{"formula": "CoRu₃Ga₄", "sg": "Im-3m", "xc": "r²SCAN", "site magnetic moment (max.) [μ_B]": 1.22, "μ0M [T]": 0.00, "magnitude of the spin polarisation P at the Fermi energy [%]": 0.00, "ferromagnetic stabilization energy relative to the lowest competing magnetic order [meV per magnetic atom]": -97}
{"formula": "PtSiS", "sg": "P213", "case": "temperature: 300", "xc": "Boltzmann equation in PET-MAD, on a structure that the potential relaxed and DFT didn't", "relative coherence contribution to the lattice thermal conductivity at 300 K (BTE, machine-learned potential) [%]": 0.22, "4ph share of the total scattering rate of heat-carrying phonons at 300 K (phonon BTE with an ML potential) [%]": 5.0, "cutoff MFP giving half of the total lattice thermal conductivity at 300 K by the BTE with a machine-learned force field [nm]": 226.7, "a-axis lattice thermal conductivity at 300 K (BTE, machine-learned potential) [W/mK]": 41.72, "b-axis lattice thermal conductivity at 300 K (machine-learned interatomic potential, phonon BTE) [W/mK]": 41.72, "phonon thermal conductivity along the c axis at 300 K from the BTE with an ML potential [W/mK]": 41.72}